Calculated properties

SiO(SeO3) in P2_1
functional: HSE
computed bandgap: 5.85 eV

TlNbO2Cl2 in Amm2
functional: DD-RSH-CAM with spin-orbit coupling
computed bandgap: 4.10 eV